Computed values

Within HSE06-D3(BJ)//r2SCAN+rVV10, the reaction O-H* + Hf(NEt2)4 → O-Hf(NEt2)3* + HNEt2 (first ligand exchange) on α-cristobalite SiO2(101) with 4.9 Q3 silanols (single Si-OH) per nm² (1.63 nm² simulation cell) (remark: not checked against measurements) is found to have an adsorption energy before reaction (negative if bound) of -1.25 eV, a ΔE_rxn from the separated reactants to the separated products, at the most favourable site found of -2.17 eV and a reaction energy ΔE, separated reactants → adsorbed products (before desorption) of -2.28 eV.